Calculated properties

compound & case & functional & remark & quadrupole coupling C_Q of ⁶⁷Zn [MHz] \\
\hline
In-Zn-O in the amorphous phase (In:Zn at. ratio 1:2) & Zn atom (bonded to 4 O; 3.69 Å from the defect) at an O vacancy (charge +2; the missing O was bonded to 2 In and 2 Zn; nearest metals Zn at 2.3 Å, Zn at 2.3 Å, In at 2.7 Å, In at 3.0 Å and Zn at 3.0 Å) & HSE06 on r2SCAN geometries & such values missed their lab check; a learned potential made the glass & 14.9 \\